Calculated properties

With PBEsol+SOC, we obtain for DyKO2 [R-3m] a D(E) averaged from about 0.2 eV below to about 0.2 eV above EF of 1.333 states/eV per atom, a max. atomic spin moment ms of 4.729 μB and a maximum absolute m_orb over all atomic sites of 2.524 μB. With r²SCAN, we obtain for LaNi [Cmcm] a D(E) averaged from about 0.2 eV below to about 0.2 eV above EF of 0.829 states/eV per atom and an average vF of 3.998 10⁵ m/s. With HSE06, we obtain for AuCuNiSn2 [P3m1] a D(E) averaged from about 0.2 eV below to about 0.2 eV above EF of 0.237 states/eV per atom, an arithmetic mean of the Voigt and Reuss shear moduli of 39.86 GPa, an isotropic Young's modulus in the Voigt–Reuss–Hill (VRH) scheme of 106.6 GPa, an elastic stiffness coefficient c11 of 159.9 GPa, an elastic stiffness coefficient c12 of 91.11 GPa and an elastic stiffness coefficient c13 of 68.72 GPa. With mBEEF, we obtain for Co2NiPtTi2W2 [Cmmm] a D(E) averaged from about 0.2 eV below to about 0.2 eV above EF of 0.878 states/eV per atom. With r2SCAN+D3(BJ), we obtain for rutile O2V a D(E) averaged from about 0.2 eV below to about 0.2 eV above EF of 0.451 states/eV per atom, a spin polarisation of the electronic states near the Fermi level of 100 % and a max. atomic spin moment ms of 0.955 μB. With AM05, we obtain for C2CrN2W3 [P3m1] a D(E) averaged from about 0.2 eV below to about 0.2 eV above EF of 0.338 states/eV per atom. Calculations on Fe2Nb3V3 [C2/m] with PBEsol yield a D(E) averaged from about 0.2 eV below to about 0.2 eV above EF of 0.742 states/eV per atom and an E − E(Fmmm order, 75% unlike pairs) of -16.56 meV/atom. With PBEsol, we obtain for Ga2PdPtZr2 [P-6m2] a D(E) averaged from about 0.2 eV below to about 0.2 eV above EF of 0.527 states/eV per atom. Calculations on Au4Ag4Ge [I4/mmm] (on the lattice of Au4Ag4Sn) with OFR2 yield a D(E) averaged from about 0.2 eV below to about 0.2 eV above EF of 0.300 states/eV per atom. Calculations on AgAl6Sn [P4/mmm] (on the lattice of AgGa6Sn) with r²SCAN (remark: doubtful) yield a D(E) averaged from about 0.2 eV below to about 0.2 eV above EF of 0.397 states/eV per atom. With mBEEF, we obtain for GeSiTa [P3112] (remark: doubtful: the average over energy may be far from the value at the Fermi level itself, and can even change the other way) a D(E) averaged from about 0.2 eV below to about 0.2 eV above EF of 0.347 states/eV per atom. Calculations on Mg3Rh4Ti [P4/mmm] with r²SCAN yield a D(E) averaged from about 0.2 eV below to about 0.2 eV above EF of 0.363 states/eV per atom. Calculations on LuNi5 [P6/mmm] with HSE06 (remark: doubtful: the run may have ended in a false, metastable or unconverged electronic or spin state) yield a D(E) averaged from about 0.2 eV below to about 0.2 eV above EF of 0.351 states/eV per atom, a spin polarisation of the electronic states near the Fermi level of -36.96 % and a max. atomic spin moment ms of 0.834 μB. Calculations on Cr3Ti5 [P4/mmm] (same cell size and shape as V5Cr3) with PBEsol yield a D(E) averaged from about 0.2 eV below to about 0.2 eV above EF of 1.549 states/eV per atom. Calculations on YSc2InAs [P4/mmm] with HSE06 yield a D(E) averaged from about 0.2 eV below to about 0.2 eV above EF of 0.386 states/eV per atom. Calculations on CoNi2InSb [P-6m2] (-0.75% uniaxial strain along [1-100]) with OFR2 yield a D(E) averaged from about 0.2 eV below to about 0.2 eV above EF of 0.889 states/eV per atom. With r²SCAN, we obtain for TaNb2As3 [Immm] (at 3 GPa) a D(E) averaged from about 0.2 eV below to about 0.2 eV above EF of 0.725 states/eV per atom. Calculations on NdAgIn3 [I4mm] with PBEsol+U yield a D(E) averaged from about 0.2 eV below to about 0.2 eV above EF of 0.513 states/eV per atom, a spin polarisation of the electronic states near the Fermi level of 49.35 % and a max. atomic spin moment ms of 3.085 μB. With PBEsol, we obtain for MoTa2W4 [R-3m] (-1.2% [0001] uniaxial strain) a D(E) averaged from about 0.2 eV below to about 0.2 eV above EF of 0.401 states/eV per atom, a strain energy of 2.295 meV/atom and a uniaxial stress (tension positive) of -3.790 GPa. Calculations on Au2PdZn5 [I4/mmm] (pressurized to 12 GPa) with r²SCAN yield a D(E) averaged from about 0.2 eV below to about 0.2 eV above EF of 0.201 states/eV per atom. With LDA, we obtain for NiAs-type TiTe [P63/mmc] (at 3 GPa) a D(E) averaged from about 0.2 eV below to about 0.2 eV above EF of 0.631 states/eV per atom and an average vF of 2.140 10⁵ m/s. With optB88-vdW, we obtain for Ca3Pt4Y [I4/mmm] (+0.75% [001] uniaxial strain) a D(E) averaged from about 0.2 eV below to about 0.2 eV above EF of 0.311 states/eV per atom. Calculations on Ca4Ni4Al [C2/m] with HSE06 (remark: doubtful) yield a D(E) averaged from about 0.2 eV below to about 0.2 eV above EF of 0.370 states/eV per atom. With PBEsol, we obtain for HfSi4TiZr4 [P4/m] (biaxial ε∥ = -2%, (001) plane) a D(E) averaged from about 0.2 eV below to about 0.2 eV above EF of 0.890 states/eV per atom, a strain energy of 12.25 meV/atom and a mean in-plane normal stress in the tension-positive convention of -5.731 GPa.